HSE06@PBE run on ordered Ga0.5Al0.5As0.5P0.5 (010) surface (No. 8), 11.8 Å film finished: electron affinity = 3.96 eV